[DFT-PBEsol] PbCdTe2 [R-3m], -0.5% biaxial strain in the (0001) plane (remark: doubtful): density of electronic states g(E) within roughly 0.2 eV on either side of the Fermi level = 0.109 states/eV per atom